Calculated properties

*(CH3)2NNH2 + *O → *CH3N(CH2)NH2 + *OH on Ru(0001) by harmonic transition-state theory on RPBE//rev-vdW-DF2 => lg(kf/s⁻¹) at 200 °C, site-normalised, unit coverages -2.4, lg(kf/s⁻¹) at 300 °C, site-normalised, unit coverages 0.2, lg(kf/s⁻¹) at 400 °C, site-normalised, unit coverages 2.0, log₁₀(k_−1/s⁻¹), reverse step, per site with θ = 1 for each reacting adsorbate, T = 300 °C 3.1
the reaction CH3CH* → CH3C* + H* on Mo(111) by harmonic transition-state theory on rev-vdW-DF2 (remark: this method missed its lab check on barriers) => log₁₀ of the forward rate constant kf (s⁻¹) at 200 °C 11.4, log₁₀ of the forward rate constant kf (s⁻¹) at 300 °C 11.5, log₁₀ of the forward rate constant kf (s⁻¹) at 400 °C 11.6, log₁₀(k_−1/s⁻¹), reverse step, per site with θ = 1 for each reacting adsorbate, T = 300 °C 5.9
breakdown of Rh(CH2CHCH)(CO)2* into Rh(CO)2* and CH2CHCH* on an Rh(111) surface carrying a preadsorbed O layer of 9.9 atoms per nm², 1.01 nm² cell by harmonic transition-state theory on r2SCAN+rVV10//rev-vdW-DF2 (remark: the same calculation in rev-vdW-DF2 missed its lab check on clean surfaces' barriers; the layer rearranges into a higher form than its reference, and a lower one may exist; the search may have missed a lower arrangement of the layer; the slab's lower magnetic state isn't used) => log₁₀ of the forward rate constant kf (s⁻¹) at 200 °C -2.3, log₁₀ of the forward rate constant kf (s⁻¹) at 300 °C 0.6, log₁₀ of the forward rate constant kf (s⁻¹) at 400 °C 2.7, log₁₀(k_−1/s⁻¹), reverse step, per site with θ = 1 for each reacting adsorbate, T = 300 °C -0.2